Simulation summary

| Crystal | Space group | System | Theory | V/N [Å3/atom] |
|---|---|---|---|---|
| SbYS3 | R3c | under 0.5 GPa | DFT-PBEsol | 24.8 |
| Sn4SiGe3 | P3m1 | - | GFN1-xTB (tight binding) | 28.1 |
| LiY2Pt | Fm-3m | - | WC | 21.1 |
| CdZn5O6 | P3m1 | - | SevenNet-0 (machine-learned potential) | 13.1 |